First-principles data

We ran r2SCAN on tetragonal Sc2V2C3 (P4/mmm, tetragonal) and found that its magnetic moment is 0.00 μB/atom.
When hexagonal potassium antimonide is calculated with r2SCAN, the magnetic moment is 0.00 μB/atom.
We ran r2SCAN on CaMgS2 (R-3m) and found that its magnetic moment is 0.00 μB/atom.
We ran r2SCAN on tetragonal ScPt7Si2 (I4/mmm, tetragonal) and found that its magnetic moment is 0.00 μB/atom.
We ran r2SCAN on hexagonal Sc3FeAl3Ge2 (P-62m, hexagonal) and found that its magnetic moment is 0.00 μB/atom.
When mullite-type BiMn2O5 is calculated with HSE06, the magnetic moment is 0.00 μB/atom.
We ran r2SCAN0 on triclinic NaRaP3O9·3H2O (P-1, triclinic) and found that its magnetic moment is 0.00 μB/atom.
When tetragonal LiBaN (P42/mmc, tetragonal) is calculated with r2SCAN, the magnetic moment is 0.00 μB/atom.
When monoclinic Cd2Pb2Sb3P (C2, monoclinic) is calculated with r2SCAN+rVV10, the magnetic moment is 0.00 μB/atom.
When rhombohedral Li2Mg3Si2 (R3m, rhombohedral) is calculated with LAK, the magnetic moment is 0.00 μB/atom.
We ran HSE06 on triclinic Sr2WO5 (P1, triclinic) and found that its magnetic moment is 0.00 μB/atom.
When orthorhombic Zr2ZnIn3 (Cmmm, orthorhombic) is calculated with r2SCAN, the magnetic moment is 0.00 μB/atom.